DFT results

[DFT-PBEsol] CsCl-type LuPd, r2SCAN-relaxed structure: Fermi velocity averaged over the Fermi surface = 8.19 ×10⁵ m/s
[DFT (r2SCAN)] Mo2N (dimolybdenum nitride) [I4_1/amd, #141], Co in solid solution, chemical-potential range limited by precipitation of the pure elements or by vacancies forming spontaneously, without other compounds as competing phases (remark: not checked against measurements; the host's order may not be its lowest; the perfect host can distort, which makes this less sure; a lower, rearranged form of the interstitial may be missing; this route is in doubt): equilibrium interstitial diffusion activation energy Q in the Mo-rich limit, measured from its lowest-energy site = 4.37 eV, equilibrium interstitial diffusion activation energy Q in the N-rich limit, measured from its lowest-energy site = 4.40 eV
[hybrid DFT (HSE06)] substitutional N at the O site in a-InGaZnO with In:Ga:Zn = 2:1:1, in place of an O atom that was bonded to four In atoms at 2.10, 2.17, 2.19 and 2.38 Å (remark: a learned potential made the glass; not checked against measurements, and a related check on crystals missed; a single hole may be bound too weakly; one site in one model): (0/-1) thermodynamic transition level below the conduction band edge = 1.10 eV, (0/-1) thermodynamic transition level above the valence band edge = 1.36 eV
[transition-state theory on r²SCAN+rVV10] amorphous SiO2 after drying, with exposed, strained Si and a free OH coverage of 1.4 per nm², MoCl5 adsorbed, 1.45 nm² supercell (remark: not checked against measurements; one patch of a glass that a learned potential made; the slab has a lower form): activation energy for molecular desorption from the Arrhenius equation at 250 °C = 0.85 eV, log₁₀ of the Arrhenius prefactor for desorption of the intact molecule, in s⁻¹, at 250 °C = 18.2, log10 of the rate coefficient for molecular desorption in s⁻¹ at 150 °C = 8.1, log10 of the rate coefficient for molecular desorption in s⁻¹ at 250 °C = 10.0, log10 of the rate coefficient for molecular desorption in s⁻¹ at 350 °C = 11.3, log10 of the rate coefficient for molecular desorption in s⁻¹ at 450 °C = 12.2
[hybrid DFT (HSE06)] vacancy of W in free-standing monolayer WS2 (2H) under 2% biaxial compression (remark: such sites, shapes and spins missed their lab check): total spin magnetization for charge state +1 = 1 μB, total spin magnetization for charge state 0 = 0.0 μB, total spin magnetization for charge state -1 = 1 μB
[optB86b-vdW] stack of two identically oriented BN monolayers gliding from the Ab Bc to the Ab Ca arrangement, P⊥ = 2 GPa, sites bottom → top, anions uppercase (remark: not checked against measurements; sensitive to the choice of valence shells): shear DW energy (FK model) = 0.902 eV/nm, line energy of a tensile domain wall in the Frenkel-Kontorova model = 1.445 eV/nm, tensile domain-wall width w from the Frenkel-Kontorova (FK) model = 8.65 nm
[PBEsol ΔSCF on r²SCAN+rVV10 geometries] adsorbate-free Ir (111) facet, surface Ir atom (bonded to 9 Ir, and to C of the adsorbate; 0.1 Å above the adsorbate-free surface's top heavy atom) beside the adsorbed product of the step RuCp2 → Ru(C5H5)* + C5H5*, surface coverage 0.98 nm⁻² (remark: its lab check passed, but had no case like this; the product may have lower forms): Ir 4f7/2 core-level binding energy relative to EF (calibrated against one experimental peak) = 60.53 eV, Ir 4f7/2 CLS relative to the substrate component = -0.27 eV
[transition-state theory on optB88-vdW//r²SCAN+rVV10] bare (111) face of copper, reaction Hf(NMe2)4 → Hf(NMe2)3* + NMe2* (Hf(NMe2)4 = tetrakis(dimethylamido)hafnium) at a full inhibitor layer of ethanol (bound by EtOH → C2H5O* + ½ H2; 4.7 per nm²), supercell area 1.48 nm², p_gas = 10 Pa (remark: not checked against measurements; from a constrained structure, not a true saddle; includes a rearrangement of the surface; the inhibitors move aside, over an unknown barrier; with estimated vibrations): lg(k/s⁻¹) for the reaction starting from the adsorbed state, 250 °C = -1.6
[PBEsol on HSE06 geometries] diamond cubic Si [Fd-3m], Sn on Si's site next to a vacancy of Si, charge 0, spin 1, about D3d symmetry, nucleus: Sn with 6 Si at 2.86 Å, part of the defect, 2.86 Å from the atom with the most spin (remark: the ground state is unsure): integrated spin magnetization in the atom's Voronoi volume = 0.028 electrons
[LAK with a full core hole on r²SCAN geometries] amorphous InGaZnO4, O atom (neighbours Ga at 1.87 Å (which has 4 O), Zn at 1.89 Å (4 O), Zn at 1.96 Å (4 O); 2.54 Å from the defect) at an O vacancy (charge 0; the missing O was bonded to 1 In and 3 Zn; nearest metals In at 1.6 Å, Zn at 1.8 Å, Zn at 2.2 Å, Zn at 2.6 Å and In at 3.2 Å), 1 eV broadening, energy scale calibrated to ZnO's measured peak (remark: such values missed their lab check; a learned potential made the glass): E_onset (O K-edge, σ = 0.25 Mb) = 532.00 eV, centre of gravity of the oxygen K-edge X-ray absorption spectrum over 528–548 eV = 538.76 eV, photon energy of the 1st of 4 absorption maxima at the oxygen K edge = 533.5 eV, position of the 2nd of 4 oxygen K-edge absorption peaks = 538.4 eV, E_peak (O K-edge absorption, peak 3 of 4) = 542.8 eV, X-ray absorption peak energy Ep (O K edge, 4th of 4 peaks) = 545.4 eV
[RPBE-D3//r²SCAN+rVV10] Si2H6 adsorbed on Ge(100)-(2×1), with one Cl on each dimer atom, coverage 0.78 per nm², reacted: split into SiH3Cl (with Cl from the surface, unbound) and SiH3 (on Ge), 1 Si-Si bond opened (remark: not checked against measurements; other products may be lower): energy of reactive adsorption from the gas phase, negative for exothermic adsorption = -0.88 eV
[r²SCAN on r²SCAN+rVV10 geometries] O/TiN(111) (1 ML in bulk-continuation N sites, 1/3 of the O present as OH), F atom (in F4S, which has no bond to the surface; bonded to S; accepting an H bond from O; one of 2 alike) of reacted SF6 (split into F4S (with no bond to the surface) and 2 × F (on Ti)), surface coverage 1.08 nm⁻² (remark: an idealized termination; other products may be lower): ground-state partial charge on F from Bader analysis = -0.65 e, initial-state F 1s CLS range over like atoms (max − min) = 0.66 eV
[PBEsol ΔSCF on r²SCAN+rVV10 geometries] clean RuAl(110), C atom (in C14H17Ru; bonded to H, 2 C and Ru, and to Ru of the surface) of reacted Ru(EtCp)2 (split into C14H17Ru (on Al and Ru) and H (on Ru)), surface coverage 1.00 nm⁻² (remark: its lab check passed, but had no case like this; other products may be lower): C 1s core-level binding energy relative to EF (calibrated against one experimental peak) = 284.55 eV
[r²SCAN-D4//ωB97X-D3(BJ)] gaseous C4F10, name: decafluorobutane: adiabatic IE = 11.52 eV
[harmonic transition-state theory on optB88-vdW//rev-vdW-DF2] the reaction Ta(NH)I2* + H* → Ta(NH)I* + HI* on N-terminated ε-TaN(10-11) (remark: the same calculation in rev-vdW-DF2 missed its lab check on barriers; no saddle, and the path may rise further): 200 °C forward rate constant per site at unit coverages, log10(k/s⁻¹) = -17.5, 300 °C forward rate constant per site at unit coverages, log10(k/s⁻¹) = -12.2, 400 °C forward rate constant per site at unit coverages, log10(k/s⁻¹) = -8.5, log10(k_rev/s⁻¹) at 300 °C, per site at unit coverages = 8.5
[RPA+rSE@PBEsol//r²SCAN+rVV10] Hf(NMe2)4 adsorbed on bare β-Si3N4(0001), coverage 0.67 per nm², intact (remark: not checked against measurements; partly dissociated, with a bond stretched by over 18%; the surface is metastable, as it has a lower form): energy of adsorption, negative when adsorption is favorable = -8.83 eV
[ωB97X-D3(BJ)] gaseous InH(OEt)⁺, singlet, cation of: ethoxohydridoindium: net Hirshfeld charge on the In atom = 1.02 e, Hirshfeld charge of the monatomic H ligand on the In center = 0.01 e, Hirshfeld group charge q(OEt) = -0.02 e
[ωB97M-V/C-PCM//B3LYP-D4] reaction of the OH⁻ ion with Si(GeH3)2F-H (a cluster model of SiGe) in water that breaks the Si-H bond, with 3 extra explicit water molecules and 1 M etchant, via an associative route (remark: this method missed its lab check; in ωB97M-V/SMD it lies below a neighboring minimum, so is no barrier from that side): first transition-state Gibbs energy referenced to infinitely separated reactants (silicon–oxygen bond formation and 2 hydrogen transfers, 25 °C) = 32.1 kJ mol⁻¹
[r²SCAN on r²SCAN+rVV10 geometries] O-precovered Ru(0001) (0.25 ML, hcp sites, 2×2), O atom (bonded to Ru) of intact adsorbed RuO4, surface coverage 0.99 nm⁻² (remark: partly dissociated, with a bond stretched by over 18%; at best metastable, as a reacted form is lower): ground-state partial charge on O from Bader analysis = -0.61 e, Bader charge of O with the core hole (hole charge included) = -0.50 e, Bader electrons gained by the adsorbate upon core-hole creation (overestimates the charge transfer) = 0.89
[rev-vdW-DF2] Ni(CH2CHCH2)/NiSi(111) with mixed Ni/Si termination (remark: this method missed its lab check): formation energy relative to Ni(s), CH4(g) and H2(g) = 1.27 eV
[RPBE//r²SCAN+rVV10] bare HfO2(-111) slab of the monoclinic polymorph, reaction Hf(NEtMe)4 → Hf(NEtMe)3* + NEtMe* (dissociative adsorption), 1.31 nm² surface cell (remark: r2SCAN+rVV10 missed its lab check on barriers; a higher saddle may lie on the way; a lower path may exist; crowded by its periodic images; the saddle covers only a later part of the step): ETS relative to separated reactants = 1.38 eV, reverse barrier = 0.35 eV
[hybrid DFT (HSE06)] SiO2 on Si3N4 (model 2), N atom (bonded to 2 Si at 1.66 to 1.68 Å with an angle of 88°; 0.0 Å from the defect's centre; 1.3 Å into the amorphous Si3N4 from the interface) at an N dangling bond (backed by two Si) (charge -1; 1.3 Å into the amorphous Si3N4 from the interface) in a stack (remark: one small model of the interface): ground-state intrinsic atomic orbital (IAO) charge on the nitrogen atom = -1.16 e
[r²SCAN+rVV10] 2-atom W cluster on a free-standing MoS2 monolayer with 1/16 of the top-layer S atoms removed, minimum-energy configuration found, non-reacted with the surface (remark: this method missed its lab check; each separated part has a vacancy of its own; rests on an intact structure that is metastable against reacting with the surface; the flat form isn't level): Eb = [n E_adatom/slab − E_cluster/slab − (n − 1) E_slab]/n = 0.19 eV, detachment energy of one atom to an isolated adatom = 0.38 eV
[DFT (r2SCAN)] fcc Rh Σ5 (210)[001] symmetric tilt grain boundary with S segregant, interstitial, 6.19 solute atoms/nm² (remark: the solute changed the boundary's structure): nearest-neighbour S–Rh spacing (minimum) = 2.23 angstrom, Bader charge on the sulfur solute = -0.34 e, normal expansion relative to the clean grain boundary = 1.13 angstrom
[DFT (r2SCAN)] Mo(110)–amorphous Al2O3–Mo(110) junction with O added at an areal density of 6.2 nm⁻², O atom (bonded to 2 Al at 1.75 to 1.83 Å and 1 Mo at 2.17 Å; bonded to the added Mo; 3.7 Å into the amorphous Al2O3 from the electrode's outer plane) at Mo on Al's site (1.9 Å into the amorphous Al2O3 from the electrode's outer plane) in a stack (remark: one small model of the interface; the stack has a lower, rebuilt form; includes a wider rearrangement of the stack): Bader partial charge q of oxygen (ground state) = -1.59 e, core-hole-induced increase in on-site electron occupation for bands within about 1 eV of EF = -0.02
[hybrid DFT (HSE06)] amorphous SiO2 on β-Ga2O3(-201), Ga atom (bonded to 6 O at 1.87 to 2.12 Å; 2.5 Å into the β-Ga2O3 from the interface) in a stack (remark: one small model of the interface): ground-state intrinsic atomic orbital (IAO) charge on the gallium atom = 1.12 e
[r²SCAN+rVV10] gaseous bis(acetylacetonato)nickel (Ni(acac)2), C atom (bonded to 3 H and C; one of 4 alike), free gas-phase molecule: C-H bond distance = 1.09 angstrom, bond distance R(C–C) = 1.50 angstrom
[hybrid DFT (HSE06)] near-interfacial V_O defect with one N atom added, a-Al2O3 on a-In3GaZn2O8, 2.6 Å deep in a-In3GaZn2O8, measured from interface 1 (remark: one site in one model): net spin moment, q = +3 = 2 μB, nearest-neighbour distance of the N atom (N–O), q = +3 = 1.228 angstrom, IAO atomic charge of N for the defect in charge state +3 = -0.13 e, highest Hirshfeld atomic spin density, on N, q = +3 = 1.00 μB
[ωB97M-V//PBE0-D3(BJ)] gas-phase reaction B(OEt)3 + H2S → B(OEt)2(SH) + EtOH (remark: not checked against measurements; the barrier from the reactants' complex may be much higher): ΔH‡ (298 K), one step, relative to separated reactants = 115.9 kJ mol⁻¹, Gibbs free energy of activation at 298 K and 1 bar (one step, relative to separated reactants) = 160 kJ mol⁻¹, Gibbs free energy of activation at 500 K and 1 bar (one step, relative to separated reactants) = 191 kJ mol⁻¹, Gibbs free energy of activation at 700 K and 1 bar (one step, relative to separated reactants) = 221 kJ mol⁻¹
[a collision-limit estimate on r²SCAN-D4//PBE0-D3(BJ)] the gas-phase reaction Ni(dmap)2 → Ni(dmap) + dmap, dmap: 1-dimethylamino-2-propoxo (remark: not checked against measurements; a ground state's spin is unsure): log10 of the upper-bound first-order rate constant (s⁻¹) in the high-pressure limit at 200 °C = -25.0, log10 of the upper-bound first-order rate constant (s⁻¹) in the high-pressure limit at 300 °C = -16.7, log10 of the upper-bound first-order rate constant (s⁻¹) in the high-pressure limit at 400 °C = -10.9
[PBEsol on r²SCAN geometries] Al_Ru substitutional defect in amorphous Ru70Ta30, averaged over the different sites (remark: not checked against measurements; a learned potential made the glass; sites were chosen for an easy hop of the host's atom): dopant–vacancy pair binding energy, adjacent Ru vacancy, positive if attractive = 0.20 eV, barrier to jump into a neighbouring Ru vacancy = 0.18 eV
[rev-vdW-DF2] reaction Al(N(CH3)2)2I* → Al(N(CH3)2)I* + N(CH3)2* on Al-terminated θ-CuAl2(001): Al-N bond length in the transition state (breaking bond) = 3.20 angstrom, absolute value of the transition-state imaginary frequency, frozen slab = 91 cm-1, net charge on the adsorbate at the saddle point (Bader partitioning) = -1.48 e, zero-point vibrational energy correction to the forward reaction barrier = -0.06 eV